Computed values

* alpha-Mg3Bi2: r²SCANh calculated direct band gap 0.736 eV
* wurtzite InN [P63mc], +1.5% biaxial strain in the (0001) plane: DFT-PBEsol strain energy per atom 4.937 meV atom⁻¹, average in-plane stress (tensile positive) 3.622 GPa